Within r²SCAN, a Zr3Si2(100) slab (P4/mbm, no. 127) (7.1-Å-thick slab) is found to have a work function of 3.56 eV.
A neutral vacant Si site (site 2 of 4) in TaSi4C5 (P3m1, no. 156) (40-atom supercell) was studied in r²SCAN, where its mean outward shift of the defect site's first shell of neighbours equals 0.191 Å and its largest shift of a host atom equals 0.192 Å.
Within LDA, a GaBN2(11-20) slab (P3m1, no. 156) (7.2-Å-thick slab) (remark: doubtful: it includes the strain energy of another functional's geometry) is found to have a surface energy of 0.78 J/m2.
AgGaNBr (R3m, no. 160) was studied in PBE+D3, where its computed band gap equals 0.00 eV.
Within GGA-PBE, P-site C in B6P (R-3m, no. 166) (1-in-4 replacement) (remark: doubtful: the moment doesn't fit the electron count, so bands are partly filled on this k-mesh) is found to have a net spin moment of the cell of 0.621 μB and a largest spin moment on one atom of 0.031 μB.
Within B3LYP, MnHfO3 (R3c) is found to have a computed widest gap near the Fermi level of 4.594 eV, a computed gap between filled and empty levels of 4.594 eV and a largest spin moment on one atom of 4.026 μB.
Si6SnGe5 (P31m, no. 157) was studied in r²SCAN, where its hole mass (harmonic mean over directions) equals 0.173 m_e, its shear modulus (Hill average) equals 58.23 GPa, its Young's modulus (Hill average) equals 140.6 GPa, its highest zone-centre vibration of the computed cell equals 464.6 cm⁻¹, its energy of mixing from SiGe and SiSn in the P-6m2 structure equals 12.07 meV/atom and its Poisson's ratio (Hill average) equals 0.207.
Within PET-OMat-S (machine-learned potential), a neutral Sc vacancy in ScAlN2 (C2/m) (32-atom cell, from the pure elements) is found to have a defect formation energy of 8.69 eV.
Within GGA-PBE, a HfTiO4(001) slab (P2/c, no. 13) (5.0-Å-thick slab) is found to have an electron affinity of 3.10 eV.
Si3GeO8 (C2, no. 5) was studied in GGA-PBEsol, where its volume equals 14.8 Å³/atom.
Within SevenNet-l3i5 (machine-learned potential), Zn2CdMn3Te6 (P312, no. 149) (remark: not the ground state) is found to have an energy of formation of -0.14 eV/atom.
Within GGA-PBE, a neutral Si interstitial in Ni2Si (Fm-3m) (24-atom cell) is found to have a largest shift of a host atom of 0.046 Å.
a BeZnSTe(010) slab (Cm, no. 8) (3.9-Å-thick slab) was studied in LDA, where its electron affinity equals 2.85 eV.
Ru3Pt (Imm2, no. 44) was studied in GGA-PBEsol (remark: doubtful), where its energy of mixing from Ru and Pt in the P63/mmc structure equals 39.22 meV/atom.
Co3IrC (Pm-3m, no. 221) was studied in LDA (remark: doubtful: the cell and its end members may not have kept one structure), where its energy of mixing from Co4C and Ir4C in the Pm-3m structure equals -53.13 meV/atom.
A (001) surface slab of TiAu2 (thickness ≈ 13 Å, Ag substituted for the outermost Au) was studied in GGA-PBEsol, where its density of states within about 0.2 eV of the Fermi level equals 1.056 states/eV per atom and its largest spin moment on one atom equals 0.552 μB.